Within RPBE, PrMg4Pd2 (P42/mnm) is found to have an energy of hydrogen adsorption with the revised Perdew–Burke–Ernzerhof (RPBE) functional of -0.51 eV and an E_ads(H) − E_ads(CO) (RPBE) of 0.52 eV.

Within RPBE, a (11-1) slab of monoclinic Pt₂Na₂As (C2/c, monoclinic) (remark: relaxed again to a volume 8% larger than its try's) is found to have an energy of hydrogen adsorption with the revised Perdew–Burke–Ernzerhof (RPBE) functional of -0.27 eV, an energy of oxygen adsorption with the revised Perdew–Burke–Ernzerhof (RPBE) functional of 0.49 eV and a ΔE_H* − ΔE_O* (RPBE) of -0.77 eV.